Computed values

rev-vdW-DF2 predicts that NH$_{3}$ on Rh(111) in the presence of preadsorbed EtCp (1.9 ligands/nm²) (slab cell with a surface area of 1.57 nm²) has a shortest adsorbate-to-substrate N–Rh bond distance of 2.16 angstrom and a nitrogen–hydrogen bond length in the adsorbate of 1.02 angstrom.